Computed values

[HSE06 on r²SCAN geometries] a-InGaZnO4 (low density, 4.75 g/cc), O atom (bonded to 1 In and 2 Zn; 3.38 Å from the defect) at an O vacancy holding one H (charge -1; as H on metal; the missing O was bonded to 2 In and 1 Zn; nearest metals In at 2.1 Å, In at 2.1 Å, Zn at 2.2 Å, Zn at 2.7 Å and Zn at 3.6 Å) (remark: such values missed their lab check; a learned potential made the glass; metals trap two of the electrons, and in HSE06 such forms are almost never as stable as charge +1): ¹⁷O C_Q = 5.69 MHz